Computed values

At the HSE level, an O atom in an interstitial position near the boundary between monoclinic HfO2(001) and amorphous SiO2 (5.1 Å into the monoclinic HfO2 from interface 2, bonded to 3 Hf + 1 O at charge +2, bonded to 3 Hf at charge -2) (remark: one site in one model; a metastable level; not converged with the cell's size; this method missed its lab check; includes rebonding) shows a vertical +2→+1 transition level above the VBM of monoclinic HfO2 of 5.67 eV, a reorganisation energy released in charge state +1 after vertical charge transition from +2 of 4.39 eV and a ΔQ (+2/+1) of 9.3 amu^½ Å.